{"formula": "HfTiCoIn", "sg": "P4mm", "case": "+1% uniaxial strain along [110]", "xc": "PBEsol+DMFT", "calculated bandgap energy [eV]": 0.0}